Computed values

r2SCAN+rVV10 gives the thallium scandium selenide TlScSe$_{2}$ in R$\bar{3}$m a magnetization M of 0.00 μ_B/atom. r2SCAN gives the zirconium arsenide Zr$_{3}$As$_{2}$ in Pnma a magnetization M of 0.00 μ_B/atom. r2SCAN+rVV10 predicts that Sb3Te in Cmcm has a magnetization M of 0.00 μ_B/atom. r2SCAN+rVV10 gives CuCd2AlTe4 in I-42m a magnetization M of 0.00 μ_B/atom. In experiments on MnFeGaO4 (spinel, Fd-3m), the saturation moment per atom is 0.0786 μB (slowly cooled). HSE06 predicts that the manganese iron gallium oxide MnFeGaO$_{4}$ in Imma has a magnetization M of 0.00 μ_B/atom. r2SCAN predicts that the barium oxide BaO$_{3}$ in Aea2 has a magnetization M of 0.00 μ_B/atom. r2SCAN gives intermetallic GdGaSn$_{2}$ in P4/mmm a magnetization M of 0.00 μ_B/atom. r2SCAN gives CePd₂Al₂ intermetallic in #129 (remark: the magnetic order is undecided) a magnetization M of 0.25 μ_B/atom. r2SCAN gives ordered MgGeAs$_{0.5}$P$_{1.5}$ in C2 a magnetization M of 0.00 μ_B/atom. r2SCAN+rVV10 predicts that La$_{2}$O$_{9}$Si$_{3}$ in P6$_{3}$/m has a magnetization M of 0.00 μ_B/atom. r2SCAN predicts that the calcium aluminum oxide Ca$_{3}$Al$_{2}$O$_{6}$ in C2/m has a magnetization M of 0.00 μ_B/atom. HSE06 predicts that the iron aluminum oxide Fe$_{2}$Al$_{4}$O$_{9}$ in P$\bar{3}$c1 has a magnetization M of 0.00 μ_B/atom. r2SCAN predicts that the niobium nickel arsenide NbNiAs$_{2}$ in Pnma has a magnetization M of 0.00 μ_B/atom. r2SCAN0 gives the strontium bismuth oxide Sr$_{4}$Bi$_{2}$O in I4/mmm a magnetization M of 0.00 μ_B/atom. r2SCAN+rVV10 gives GeLa$_{8}$Sb$_{5}$ in I$\bar{4}$ a magnetization M of 0.00 μ_B/atom. PBEsol gives the platinum tin silicide PtSnSi in R$\bar{3}$m a magnetization M of 0.00 μ_B/atom. r2SCAN+rVV10 predicts that CuH$_{2}$O$_{12}$Se$_{4}$Sr$_{2}$ in P$\bar{1}$ has a magnetization M of 0.00 μ_B/atom. HSE06 predicts that the lanthanum tin oxide La$_{3}$SnO$_{6}$ in R$\bar{3}$ has a magnetization M of 0.00 μ_B/atom. In experiments on LaMnSi (P4/nmm), the saturation moment per atom is 0.08 μB (PbFCl type). PBEsol gives LaMnSi in P4/nmm a magnetization M of 0.59 μ_B/atom. r2SCAN gives the zirconium cobalt germanide ZrCoGe$_{2}$ in P4/nmm a magnetization M of 0.00 μ_B/atom. r2SCAN predicts that Mn2TiO6 in P-31m has a magnetization M of 0.00 μ_B/atom. r2SCAN+rVV10 predicts that the yttrium iodide YI$_{3}$ in R$\bar{3}$ has a magnetization M of 0.00 μ_B/atom. HSE06 predicts that Li$_{3}$Ni$_{4}$O$_{8}$Sb in I4/mmm has a magnetization M of 0.00 μ_B/atom. r2SCAN gives Ga$_{4}$GeSb$_{2}$Se in I$\bar{4}$ a magnetization M of 0.00 μ_B/atom.